Computed values

Q: What does LDA give for a neutral missing yttrium atom in Sc3Y2N5 [No. 166] (30-atom cell, chemical potentials of the pure elements)?
A: The defect formation energy is 9.1 eV.

Task: estimate the LDA result for a neutral germanium-on-silicon antisite (next to 4 Si) in SiGe [No. 164] (Si-rich chemical potentials, 32 atoms per supercell, biaxial ε_∥ = -1.2% in (0001)) (remark: doubtful: it includes the strain energy of another functional's geometry).
Answer: defect formation energy -0.1 eV

Q: What does GGA-PBEsol give for a neutral H interstitial in Ga3AlN4 [P-43m] (32-atom cell, from the pure elements)?
A: The defect formation energy is 2.9 eV.

Q: What does PBE+D3(BJ) give for a neutral antimony-on-selenium antisite in SbTaS2Se2 [No. 187] (24-atom cell, chemical potentials of the pure elements)?
A: The defect formation energy is 1.1 eV.

Q: What does r²SCAN give for a neutral yttrium self-interstitial in BiY2O2 [No. 139] (25-atom cell, chemical potentials of the pure elements)?
A: The defect formation energy is 3.7 eV.

Q: What does GGA-PBEsol give for a neutral Al vacancy (site 1 of 3) in GaAl5As6 [Pmm2] (24-atom cell, from the pure elements)?
A: The defect formation energy is 3.9 eV.

Task: estimate the PET-OMAD-S (machine-learned potential) result for a neutral missing silver atom in B11 AgZr [No. 129] (32-atom supercell, Zr-rich conditions).
Answer: defect formation energy 1.0 eV

Q: What does PET-MAD-S 1.6+D3(BJ) (machine-learned potential) give for a neutral missing sulfur atom (site 2 of 4) in SnSSe [No. 156] (36-atom cell, chemical potentials of the pure elements)?
A: The defect formation energy is 1.7 eV.

Q: What does PET-OMat-S (machine-learned potential) give for a neutral missing niobium atom (next to 2 C and 4 N) in Nb2Ti3CN4 [No. 8] (30-atom cell, chemical potentials of the pure elements)?
A: The defect formation energy is 2.3 eV.

Task: estimate the GGA-PBE result for a neutral Ti-on-Ba antisite in tetragonal BaTiO3 [P4mm] (40-atom cell, from the pure elements) (remark: doubtful: it includes the strain energy of another functional's geometry).
Answer: defect formation energy 2.3 eV

Q: What does GGA-PBE give for a neutral selenium-on-bismuth antisite in BiLiSe2 [No. 166] (28-atom cell, chemical potentials of the pure elements)?
A: The defect formation energy is 2.6 eV.

Task: estimate the GGA-PBE result for a neutral Si-on-C antisite (next to 1 Hf and 3 Si) in HfSiC2 [P63mc] (32-atom cell, from the pure elements) (remark: doubtful: it includes the strain energy of another functional's geometry).
Answer: defect formation energy 1.3 eV

Task: estimate the GGA-PBEsol result for a neutral aluminum self-interstitial in AlGaN2 [No. 8] (36-atom cell, chemical potentials of the pure elements).
Answer: defect formation energy 7.1 eV

Q: What does GGA-PBE give for a neutral magnesium-on-cadmium antisite in Ni3Sn-type CdMg3 (24-atom supercell, Cd-rich conditions)?
A: The defect formation energy is 0.5 eV.

Task: estimate the LAK result for a neutral phosphorus self-interstitial in AlGa2N2P [No. 8] (24-atom cell, chemical potentials of the pure elements) (remark: doubtful: it includes the strain energy of another functional's geometry).
Answer: defect formation energy 4.7 eV

Task: estimate the GGA-PBE result for a neutral missing carbon atom in anti-CdI2-type tantalum hemicarbide (27-atom supercell, C-rich conditions) (remark: doubtful: it includes the strain energy of another functional's geometry).
Answer: defect formation energy 3.1 eV

Task: estimate the GGA-PBE result for a neutral manganese-on-titanium antisite in MnTi3O8 [No. 186] (24-atom cell, chemical potentials of the pure elements).
Answer: defect formation energy 4.1 eV

Task: estimate the LDA result for a neutral nitrogen self-interstitial in ScN (scandium mononitride) [No. 225] (32-atom supercell, N-rich conditions).
Answer: defect formation energy 3.6 eV

Task: estimate the MACE-MPA-0 (machine-learned potential) result for a neutral missing antimony atom (site 1 of 2) in In2PSb [No. 160] (32-atom cell, chemical potentials of the pure elements).
Answer: defect formation energy 0.9 eV

Q: What does SevenNet-0 (machine-learned potential) give for a neutral Ru vacancy (site 1 of 4) in Ru4PdNi3Si4 [Pm] (24-atom cell, from the pure elements)?
A: The defect formation energy is 0.6 eV.

Q: What does GGA-PBE give for a neutral missing arsenic atom (next to 4 In) in GaInAs2 [No. 160] (32-atom cell, chemical potentials of the pure elements) (remark: doubtful)?
A: The defect formation energy is 2.1 eV.

Q: What does SevenNet-0 (machine-learned potential) give for a neutral missing silicon atom in Si2P2S [No. 36] (30-atom cell, chemical potentials of the pure elements)?
A: The defect formation energy is 2.3 eV.

Q: What does LDA give for a neutral missing arsenic atom (site 4 of 4) in AlGa3As4 [No. 1] (32-atom supercell under +1% (001) biaxial strain ({311} of the parent cubic lattice), pure-element chemical potentials) (remark: doubtful: it includes the strain energy of another functional's geometry)?
A: The defect formation energy is 3.7 eV.

Task: estimate the PBE+D3(BJ) result for a neutral sulfur self-interstitial in BiSb3S3Te3 [No. 8] (30-atom cell, chemical potentials of the pure elements).
Answer: defect formation energy 0.8 eV